hydroxylated α-cristobalite SiO2(101) (single silanols, 4.9 OH/nm²), loss peak (mostly the O-H stretch of weakly hydrogen-bonded OH bonded to Si; the higher in wavenumber of 2 such) in the infrared difference spectrum (after less before, reacting groups only, field normal to the surface, 20 cm-1 line width) of the step Hf-O-H* + HfCl4 → Hf-O-HfCl3* + HCl (earlier: HfCl4 binds at O-H and loses Cl as HCl, then H2O replaces the grafted group's Cl with OH, releasing HCl (three times)), lateral cell size 1.6 nm² by r2SCAN+rVV10 (remark: not checked against measurements; the product may have lower forms) => decrease in IR intensity per cell (single-line equivalent, matched by peak height) 4.5 km/mol
(2×1) phase of H-covered Si(001), loss peak (mostly the Si-H stretch of SiH2 bonded to two Si; the higher in wavenumber of 2 such) in the infrared difference spectrum (after less before, reacting groups only, field normal to the surface, 20 cm-1 line width) of the step H* + H* → H2(g) (with both atoms from the first of two neighbouring top atoms that aren't dimerised (SiH-H and GeH-H); each site atom also has an outer H), lateral cell size 2.4 nm² by r2SCAN+rVV10 (remark: not checked against measurements; this method's intensities are noisy on Si and Ge, and weak ones by twofold or more; the product may have lower forms) => decrease in IR intensity per cell (single-line equivalent, matched by peak height) 10 km/mol